Calculated properties

Cu2CdSiSe2S2 (space group C2) by r2SCAN => volume 20.7 Å³/atom
Ba4Ga2O7 (space group P21/c) by r2SCAN => mean on site force constant (Ba) 98 N/m, mean on site force constant (Ga) 361 N/m, mean on site force constant (O) 151 N/m
Ca₃In₂O₆ (space group Pmc2₁, No. 26) by r2SCAN => spontaneous polarisation 45.2 μC/cm², switching barrier upper bound 54.3 meV/atom, polar well depth upper bound 3.6 meV/atom, ideal switching field upper bound 58.7 MV/cm, non-polar reference's energy above the crystal 3.6 meV/atom
Cu2InAlTe4 (space group I-42m), at 600 K by r²SCAN+rVV10 => lattice thermal conductivity 3.8 W/(m K), isotopically pure lattice thermal conductivity 3.8 W/(m K), lattice thermal conductivity in 100 nm grains 2.0 W/(m K), lattice thermal diffusivity 2.7 mm²/s, isochoric heat capacity 1.44 MJ/(m³ K), heat capacity weighted anharmonic linewidth percent of frequency 3.4
NbTe₄ (space group P4/mcc, No. 124) by HSE06 with spin–orbit coupling => undoped Seebeck coefficient (a, 300 K) -18 μV/K, undoped Seebeck coefficient (a, 600 K) -32 μV/K, undoped Seebeck coefficient (a, 900 K) -42 μV/K, undoped Seebeck coefficient (c, 300 K) 1 μV/K, undoped Seebeck coefficient (c, 600 K) 2 μV/K, undoped Seebeck coefficient (c, 900 K) 4 μV/K
Bi₃NbO₇ (space group P-1, No. 2) by HSE06 => electronic permittivity 5.69, refractive index 2.38, birefringence 0.057, reflectance below the gap 0.167, electronic polarisability 23.9 Å³ per formula unit
Na₃MoO₃N (space group Pmn2₁, No. 31), hole-type charge carriers by HSE06 with spin–orbit coupling (remark: The holes are so heavy that they may hop rather than move in bands, which the calculation assumes) => Seebeck coefficient at 300 K (doping 1e+18 per cm³) 826 μV/K, Seebeck coefficient at 300 K (doping 1e+19 per cm³) 627 μV/K, Seebeck coefficient at 300 K (doping 1e+20 per cm³) 430 μV/K, Seebeck coefficient at 300 K (doping 1e+21 per cm³) 239 μV/K
CaF₂ (space group P4₂/mnm, No. 136) by r2SCAN => electron Frohlich coupling 4.33, electron polaron binding 238 meV, electron polaron mass 1.8 m_e, hole Frohlich coupling 12.2, mean longitudinal polar phonon 52 meV